Ga$_{2}$TeSe$_{4}$ (I4/m, No. 87), conduction electrons
functional: HSE06 with spin–orbit coupling
highest power factor over relaxation time (with a coefficient of at least 100 microvolt per K, 300 K): 14 ×10¹⁰ W/(m K² s)